First-principles data

formula & space group & theory & result \\
\hline
CuHg2GaSe4 & I-4 & r2SCAN+rVV10 & imaginary part of the dielectric constant due to interband transitions at 0.5 eV 3.7; imaginary part of the dielectric constant due to interband transitions at 0.75 eV 3.4; imaginary part of the dielectric constant due to interband transitions at 1 eV 3.3; imaginary part of the dielectric constant due to interband transitions at 1.25 eV 3.4; imaginary part of the dielectric constant due to interband transitions at 1.5 eV 4.1; imaginary part of the dielectric constant due to interband transitions at 2 eV 8.7 \\
Ga2 Mg1 Si1 Sr1 & Imm2 & r²SCAN & imaginary part of the dielectric constant due to interband transitions at 3 eV 19; imaginary part of the dielectric constant due to interband transitions at 5 eV 5.8 \\
As1 Au2 Ca2 P1 & P-6m2 & r²SCAN & imaginary part of the dielectric constant due to interband transitions at 3 eV 14; imaginary part of the dielectric constant due to interband transitions at 5 eV 7.2 \\
Cu1 P3 Pt4 Y2 & P-4m2 & r²SCAN & imaginary part of the dielectric constant due to interband transitions at 0.5 eV 59; imaginary part of the dielectric constant due to interband transitions at 0.75 eV 37; imaginary part of the dielectric constant due to interband transitions at 1 eV 18; imaginary part of the dielectric constant due to interband transitions at 1.25 eV 14; imaginary part of the dielectric constant due to interband transitions at 1.5 eV 18; imaginary part of the dielectric constant due to interband transitions at 2 eV 14 \\
Ca1 In1 Ni1 & Pnma & r²SCAN & imaginary part of the dielectric constant due to interband transitions at 0.5 eV 54; imaginary part of the dielectric constant due to interband transitions at 0.75 eV 46; imaginary part of the dielectric constant due to interband transitions at 1 eV 36; imaginary part of the dielectric constant due to interband transitions at 1.25 eV 30; imaginary part of the dielectric constant due to interband transitions at 1.5 eV 20; imaginary part of the dielectric constant due to interband transitions at 2 eV 14 \\
Cu3 Ga1 & P6₃/mmc & r²SCAN & imaginary part of the dielectric constant due to interband transitions at 3 eV 12; imaginary part of the dielectric constant due to interband transitions at 5 eV 7.7 \\
gamma-CuTi-type ZrAg & - & r²SCAN & imaginary part of the dielectric constant due to interband transitions at 3 eV 11; imaginary part of the dielectric constant due to interband transitions at 5 eV 7.2 \\
Al1 Mo4 V1 & C2/m & r²SCAN & imaginary part of the dielectric constant due to interband transitions at 3 eV 24; imaginary part of the dielectric constant due to interband transitions at 5 eV 14 \\
YbZnIn & P63/mmc & r²SCAN & imaginary part of the dielectric constant due to interband transitions at 3 eV 8.6; imaginary part of the dielectric constant due to interband transitions at 5 eV 5.6 \\
Ce2 Mo1 N6 W1 & P2₁/c & r²SCAN & imaginary part of the dielectric constant due to interband transitions at 0.5 eV 35; imaginary part of the dielectric constant due to interband transitions at 0.75 eV 23; imaginary part of the dielectric constant due to interband transitions at 1 eV 20; imaginary part of the dielectric constant due to interband transitions at 1.25 eV 15; imaginary part of the dielectric constant due to interband transitions at 1.5 eV 8.3; imaginary part of the dielectric constant due to interband transitions at 2 eV 14 \\
Ba3 In2 Zn2 & C2/m & r²SCAN & imaginary part of the dielectric constant due to interband transitions at 0.5 eV 50; imaginary part of the dielectric constant due to interband transitions at 0.75 eV 34; imaginary part of the dielectric constant due to interband transitions at 1 eV 29; imaginary part of the dielectric constant due to interband transitions at 1.25 eV 27; imaginary part of the dielectric constant due to interband transitions at 1.5 eV 21; imaginary part of the dielectric constant due to interband transitions at 2 eV 7.9 \\
Ga2 La1 Ni4 Y2 & C2/m & r²SCAN & imaginary part of the dielectric constant due to interband transitions at 3 eV 12; imaginary part of the dielectric constant due to interband transitions at 5 eV 6.6 \\